Formula, System, Method, Remark, Result
non-crystalline Hf2Si2O5N2, "reaction Hf-N + H2O → Hf-OH + H-N of one molecule with one Hf-N bond, at one 2.08 Å bond picked for a low transition state and for a low product, with the attacked Hf bonded to 3 N and 2 O, and the leaving N to 1 Si and 2 Hf at angles of 97° and 117° to the bond", r²SCAN+rVV10, "barely checked against measurements; a learned potential made the glass; other bonds change too; probably about 0.2 eV too low, to judge by coupled cluster on molecules; the search is unsure in glasses with a metal; includes the molecule's move from another atom, where it may react more easily; the attacked bond doesn't fully break", energy barrier relative to the most stable pre-reaction complex at the bond 0.15 eV
densified form of amorphous SiO2, "reaction Si-O + H2O → Si-OH + H-O of one molecule with one Si-O bond, a single typical 1.63 Å bond between the attacked Si (bound to 4 O) and the leaving O (bound to 2 Si, bond angle 131°)", r²SCAN+rVV10, "barely checked against measurements; the glass is a bond-switching model; other bonds change too; probably about 0.2 eV too low, to judge by coupled cluster on molecules; includes the molecule's move from another atom, where it may react more easily; the attacked bond doesn't fully break", energy barrier relative to the most stable pre-reaction complex at the bond 1.77 eV
bare GaAs(111)B-(2×2), "reaction AsH3(g) → AsH2* + H* (dissociative adsorption) at two atoms of one trimer (bare As and bare As), lateral cell area of 1.66 nm²", r²SCAN+rVV10, this method missed its lab check on barriers, activation barrier from the adsorbed state 2.04 eV; ETS − E(separated reactants) 1.79 eV; ΔE‡_rev 1.99 eV; effective energy barrier (largest climb from any state to any later state on the path) 2.04 eV
bare Ru(0001) slab, "reaction MoCl5 → MoCl4* + Cl* at a full inhibitor layer of trimethoxy(propyl)silane (bound by Si(nPr)(OMe)3 → SiC6H15O3* + ½ H2; 1.9 per nm²), slab cell with a surface area of 1.57 nm²", optB88-vdW//r²SCAN+rVV10, "not checked against measurements; an unconfirmed saddle; its electronic state is in doubt; the inhibitors move aside, over an unknown barrier", Ea from the adsorbed state 0.02 eV
amorphous Al2O3 with 7.2 OH/nm², "reaction O-H* + Ru(dmbd)(CO)3 → O-Ru(CO)3(dmbd·H)* (Ru(dmbd)(CO)3 = tricarbonyl(2,3-dimethylbutadiene)ruthenium), slab cell with a surface area of 1.11 nm²", rev-vdW-DF2//r²SCAN+rVV10, r2SCAN+rVV10 missed its lab check on barriers; a lower path may exist; one patch of a glass that a learned potential made; the slab has a lower form, Ea from the adsorbed state 1.26 eV; energy of the transition state with respect to the separated reactants 0.41 eV
clean InN (10-10) facet, "reaction Zn (adatom) + In (top layer) → Zn (top layer) + In (adatom) (an adatom's exchange into the top layer), lateral cell area of 1.61 nm²", rev-vdW-DF2//r²SCAN+rVV10, not checked against measurements, barrier height 0.90 eV; ΔE‡_rev 1.65 eV
β-Si3N4(0001) surface with 6.0 NH2 groups and 6.0 NH groups per nm², "etch step (*N)2(*NH)SiF + H2O(g) → (*N)2SiF(OH)···*NH2 (H2O adding across the Si-N back bond (to *NH); biaxially strained by -2%), 1.44 nm² slab model", HSE06-D3(BJ)//r²SCAN+rVV10, r2SCAN+rVV10 missed its lab check on barriers, "energy barrier from the adsorbed reactants to the transition state 1.85 eV; energy of the transition state with respect to the infinitely separated reactants 1.43 eV; backward activation energy Ea,b 0.71 eV"
monoclinic HfO2(-111) with hydroxyl coverages of 2.3 OH/nm² (terminal) and 2.3 OH/nm² (bridging), "reaction O-H* + AlMe3 → O-AlMe2* + CH4 (first ligand exchange), lateral cell area of 1.31 nm²", HSE06-D3(BJ)//r²SCAN+rVV10, r2SCAN+rVV10 missed its lab check on barriers, activation barrier from the adsorbed state 0.61 eV; ETS − E(separated reactants) -1.62 eV; reverse activation energy from the adsorbed products 1.73 eV
hydrogenated amorphous silicon carbon nitride (SiCN:H) with 39 at.% H (model composition Si36N22C28H54), "reaction Si-N + H2O → Si-OH + H-N of one molecule with one Si-N bond, at the bond giving the lowest saddle point located", r²SCAN on r²SCAN+rVV10 geometries, "barely checked against measurements; the glass is a bond-switching model; probably about 0.2 eV too low, to judge by coupled cluster on molecules", energy barrier relative to the most stable pre-reaction complex at the bond 0.82 eV
(111) surface of platinum carrying 3.7 Cl per nm² on the terrace, "etch step *PtCl2 + *Cl → PtCl3(g) (the Pt is an adatom, and takes Cl from the terrace), A = 1.07 nm² per surface cell", r²SCAN+rVV10, not checked against measurements; its electronic state is in doubt, activation energy barrier 0.50 eV; reverse activation energy from the adsorbed products 0.58 eV
Cl-terminated Si(001)-(2×1) under +1.5% biaxial strain, "reaction GeH4(g) + Cl* → H* + GeH3Cl(g) (exchange with a surface group; the two bonds swap partners) at a surface Si atom, lateral cell area of 2.44 nm²", r²SCAN+rVV10, not checked against measurements, "activation barrier from the adsorbed state 1.59 eV; ETS − E(separated reactants) 1.46 eV; reverse activation energy from the adsorbed products 1.28 eV; maximum uphill energy along the full pathway through desorption, from any state to any later one 1.59 eV"
"fluorinated monoclinic ZrO2(-111), with 18.0 F per nm²", "etch step *ZrF5 + *O + HF(g) + HF(g) → *ZrF5-F + *O-H + HF(g) (HF splitting its H-F bond over ZrF5 and O, with a second HF as the proton's relay), 1.33 nm² slab model", HSE06-D3(BJ)//r²SCAN+rVV10, "not checked against measurements; a higher saddle may lie on the way; other bonds change too; the barrier may be largely the molecule's release from another site; the saddle covers only a later part of the step; the surface is metastable, as it has a lower form", energy barrier from the adsorbed reactants to the transition state 1.87 eV; energy of the transition state with respect to the infinitely separated reactants 0.52 eV
"AlN(10-10) with Al-NH2 and N-H surface groups, one on each top Al and N atom", "reaction N-H* + AlMe2Cl → N-AlMeCl* + CH4 (first ligand exchange), lateral cell area of 0.93 nm²", RPBE//r²SCAN+rVV10, r2SCAN+rVV10 missed its lab check on barriers, activation barrier from the adsorbed state 1.12 eV; ETS − E(separated reactants) 0.59 eV; reverse activation energy from the adsorbed products 2.33 eV
amorphous TiO2 with 4.1 OH/nm², "reaction C5H13O2Si* + H2O → C5H14O3Si + H* at a full inhibitor layer of trimethoxy(propyl)silane (bound by Si(nPr)(OMe)3 + H* → SiC5H13O2* + CH4O; 2.0 per nm²), slab cell with a surface area of 1.46 nm²", r²SCAN+rVV10, this method missed its lab check on layers' densities and losses; one patch of a glass that a learned potential made; the reference surface relaxed to a lower form, "Ea from the adsorbed state 1.70 eV; energy of the transition state with respect to the separated reactants 0.78 eV; ΔE_rxn (separated reactants → adsorbed products) 0.10 eV; reaction energy including product desorption, relative to the separated reactants 1.17 eV; desorption energy of the gaseous by-product 1.07 eV"
Cl-covered Si(001)-(2×1) whose reaction site has one Ge atom directly underneath, "reaction SiCl2(g) + Cl* → SiCl3* (insertion in a surface bond) at a surface Si atom, lateral cell area of 2.36 nm²", HSE06-D3(BJ)//r²SCAN+rVV10, not checked against measurements, activation barrier from the adsorbed state 0.32 eV; ETS − E(separated reactants) -0.05 eV; ΔE‡_rev 1.71 eV; effective energy barrier (largest climb from any state to any later state on the path) 0.32 eV
bare Cu(111) slab, "reaction CH3S* + H2 → MeSH + H* at a full inhibitor layer of methanethiol (bound by MeSH → CH3S* + ½ H2; 6.1 per nm²), slab cell with a surface area of 1.48 nm²", r²SCAN+rVV10, this method missed its lab check on layers' densities and losses; a higher saddle may lie on the way, Ea from the adsorbed state 1.00 eV; energy of the transition state with respect to the separated reactants 0.95 eV